In₈S₃Se [Cm] by hybrid DFT (HSE06) => density of states within about 0.4 eV of the Fermi energy 0.187 states/eV per atom, alloy formation enthalpy from the Cmcm parent compounds In₂Se and In₂S 2.789 meV/atom
Fe₄TiZn [F-43m], Ti(Fe) (q = 0) center, 24-atom cell by v2-sregTM (remark: doubtful) => density of states within about 0.4 eV of the Fermi energy 0.833 states/eV per atom, spin polarization near EF -19.06 %, total magnetic moment per cell 21.82 Bohr magnetons, largest single-site spin moment (m_max) 1.927 Bohr magnetons
MgP₂Pt₂Y [P6₃/mmc], Lu(Y) center, 1 in 6 by DFT (PBEsol) => density of states within about 0.4 eV of the Fermi energy 0.357 states/eV per atom
anti-rutile dititanium nitride by DFT (r2SCAN) => density of states within about 0.4 eV of the Fermi energy 0.469 states/eV per atom
Ga₂IrSc [P2₁/m], Ta(Sc) center, 1 in 8 by DFT (r2SCAN) => density of states within about 0.4 eV of the Fermi energy 0.508 states/eV per atom
arsenic(II) sulfide (AsS) [C2/m], Br(S) center, 1 in 24 by rVV10 => density of states within about 0.4 eV of the Fermi energy 0.174 states/eV per atom
Ga₂Mg₆Pt [P-62m], Cu(Pt) center, 16.7% Cu by TASK => density of states within about 0.4 eV of the Fermi energy 0.309 states/eV per atom
FeGa₃Mg₂ [P6₃/mmc] by hybrid DFT (HSE06) => density of states within about 0.4 eV of the Fermi energy 0.243 states/eV per atom, spin polarization near EF -11.09 %, largest single-site spin moment (m_max) 2.676 Bohr magnetons
HfPt₃Se₅Te₃ [P3m1], As(Se) center (site 4 of 5), 1 in 15 by rev-vdW-DF2 => density of states within about 0.4 eV of the Fermi energy 0.290 states/eV per atom
L12 CrPt₃, Au(Cr) center, 25% Au by DFT (r2SCAN) => density of states within about 0.4 eV of the Fermi energy 1.113 states/eV per atom, spin polarization near EF 38.39 %, total magnetic moment per cell 8.517 Bohr magnetons, largest single-site spin moment (m_max) 3.120 Bohr magnetons
ScZnGaAl [Pmmm], neutral C interstitial, 32-atom cell by DFT (r2SCAN) => density of states within about 0.4 eV of the Fermi energy 0.290 states/eV per atom
Ir₃Y₅ [P6₃/mcm], Lu(Y) center (14-fold site), 1 in 20 by DFT (r2SCAN) => density of states within about 0.4 eV of the Fermi energy 0.668 states/eV per atom
AgPtRu₂ [Cm], Ru(Pt) (q = 0) center, 36-atom cell by hybrid DFT (HSE06) => density of states within about 0.4 eV of the Fermi energy 0.661 states/eV per atom
Cu7Si [Fm-3m], neutral Cu vacancy (next to 12 Cu), 32-atom cell by DFT (PBEsol) => density of states within about 0.4 eV of the Fermi energy 0.274 states/eV per atom
Al₅W [P6₃22], La(W) center, 25% La by DFT (LDA) => density of states within about 0.4 eV of the Fermi energy 0.316 states/eV per atom
Ba₃Pb₅ [Cmcm], As(Pb) center (11-fold site), 1 in 20 by DFT (r2SCAN) => density of states within about 0.4 eV of the Fermi energy 0.432 states/eV per atom